Computed values

Compound & Case & measured & Functional & Remark & Result \\
\hline
GaN covered by Al$_{0.9}$Ga$_{0.1}$O$_{1.09}$N$_{0.27}$ & - & - & r²SCAN with hybrid band edges & a learned potential made the glass; this method failed a lab check: barrier for electrons & ΔE$_{c}$ (Al$_{0.9}$Ga$_{0.1}$O$_{1.09}$N$_{0.27}$ relative to GaN) 1.949 eV \\
Se-doped NiSi(100)/Si(111) interface (Se on Si site) & 1.3×10¹⁴ atoms/cm² & - & HSE06 & an idealized interface; the same calculation in r2SCAN failed its lab check & n-type Schottky barrier height 0.41 eV; hole Schottky barrier height 0.74 eV \\
GaN covered by Zr$_{0.9}$Ti$_{0.1}$O$_{1.22}$N$_{0.52}$ & - & - & r²SCAN with hybrid band edges & a learned potential made the glass; this method failed a lab check: barrier for electrons & ΔE$_{c}$ (Zr$_{0.9}$Ti$_{0.1}$O$_{1.22}$N$_{0.52}$ relative to GaN) 0.568 eV \\
CoSi on top of Si(110), with As segregation & - & - & r²SCAN with HSE06 band edges & this method failed its lab check & n-type Schottky barrier 0.27 eV; p-type Schottky barrier 0.85 eV \\
Ti$_{3}$Ir on top of diamond(110) & - & - & r²SCAN with HSE06 band edges & this method failed its lab check & n-type Schottky barrier 4.20 eV; p-type Schottky barrier 1.10 eV \\
ScH2 on AlGaN2(10-10) & - & - & r²SCAN with HSE06 band edges & this method failed its lab check & n-type Schottky barrier 1.92 eV; p-type Schottky barrier 2.26 eV \\
monolayer InSe on Ru(10-11) & - & - & r²SCAN+rVV10 with HSE06 band edges & the sheet didn't stay whole; this method failed a lab check: a barrier's change between two contacts, against spectra & n-type Schottky barrier 1.02 eV; p-type Schottky barrier 1.392 eV \\
Ru2Si on H-terminated diamond(111) & - & - & r²SCAN with HSE06 band edges & this method failed its lab check & n-type Schottky barrier 4.77 eV; p-type Schottky barrier 0.52 eV \\
PdTe on top of 3C-SiC(001) & - & - & r²SCAN with HSE06 band edges & this method failed its lab check & n-type Schottky barrier 0.63 eV; p-type Schottky barrier 1.59 eV \\
P$\bar{3}$m1 CaMg$_{2}$Sb$_{2}$(10$\bar{1}$1) contacted by Pm$\bar{3}$m TmAu(111) & - & - & r²SCAN+rVV10 with HSE06 band edges & this method failed a lab check: a barrier's change between two metals on one substrate; 4f levels left out & n-type Schottky barrier 0.39 eV; p-type Schottky barrier 0.78 eV \\
WSi$_{2}$ on top of Si(001), with Mo segregation & - & - & r²SCAN with HSE06 band edges & this method failed its lab check & n-type Schottky barrier 0.61 eV; p-type Schottky barrier 0.50 eV \\
CuZn(110)/Si$_{2}$N$_{2}$O(010) (sinoite type) & - & - & r²SCAN+rVV10 with HSE06 band edges & - & n-type Schottky barrier 4.03 eV \\
C_Si substitutional impurity at the CoSi$_{2}$(111)∥Si(111) interface, type-A orientation & 1.95×10¹⁴ atoms/cm² & - & r2SCAN & another sort of site lies lower; a lone dopant may differ; an idealized interface; this method failed its lab check & n-type Schottky barrier height 0.25 eV; hole Schottky barrier height 0.52 eV \\
Ca$_{5}$Si$_{3}$ on top of Si(001), with F segregation & - & - & r²SCAN with HSE06 band edges & this method failed its lab check & n-type Schottky barrier 0.92 eV; p-type Schottky barrier 0.20 eV \\
Y$_{5}$Si$_{3}$ on top of Si(001), with C segregation & - & - & r²SCAN with HSE06 band edges & this method failed its lab check & n-type Schottky barrier 0.10 eV; p-type Schottky barrier 1.02 eV \\
Ti$_{3}$Ga on top of AlN(0001) & - & - & r²SCAN with HSE06 band edges & this method failed its lab check & n-type Schottky barrier 2.60 eV; p-type Schottky barrier 3.01 eV \\
Pd$_{2}$B on top of 6H-SiC(0001) & - & - & r²SCAN with HSE06 band edges & this method failed its lab check & n-type Schottky barrier 1.42 eV; p-type Schottky barrier 1.49 eV \\
ScSb on Si(001) & - & - & r²SCAN with HSE06 band edges & this method failed its lab check & n-type Schottky barrier 0.07 eV; p-type Schottky barrier 1.04 eV \\
IrTe$_{2}$ on top of AlGaAs$_{2}$(001) & - & - & r²SCAN with HSE06 band edges & this method failed its lab check & n-type Schottky barrier 1.05 eV; p-type Schottky barrier 0.69 eV \\
ErSi on GaAs(001) & - & - & r²SCAN with HSE06 band edges & this method failed a lab check: a barrier's change between two contacts on one III–V crystal; this method failed a lab check: a barrier's change between two nitrides or other such compounds on Si or Ge; 4f levels left out & n-type Schottky barrier 0.54 eV; p-type Schottky barrier 0.68 eV \\
Ta on top of 3C-SiC(110) & - & Ta on SiC (4H): Schottky barrier for electrons 1.1 eV ((0001) face, I-V) & r²SCAN with HSE06 band edges & this method failed its lab check & n-type Schottky barrier 0.32 eV; p-type Schottky barrier 1.90 eV \\
B_Si substitutional impurity at the interface between TiN(111) and 4H-SiC(0001) & 3.05×10¹⁴ atoms/cm² & - & HSE06 & the cell has a built-in field; an idealized interface; the same calculation in r2SCAN failed its lab check on Si and Ge & n-type Schottky barrier height 2.82 eV; hole Schottky barrier height 0.31 eV \\
Ag(111)/In$_{2}$O$_{3}$(110) (bixbyite structure) & - & Ag on In2O3: Schottky barrier for electrons 0.22 eV (single crystal, melt-grown, cleaved in ultrahigh vacuum) & r²SCAN+rVV10 with HSE06 band edges & - & n-type Schottky barrier 0.19 eV \\
P$\bar{3}$m1 MgCl$_{2}$(0001) contacted by Fm$\bar{3}$m TiC(100) & - & - & r²SCAN+rVV10 with HSE06 band edges & this method failed a lab check: a barrier's change between two metals on one substrate & n-type Schottky barrier 2.10 eV; p-type Schottky barrier 4.90 eV \\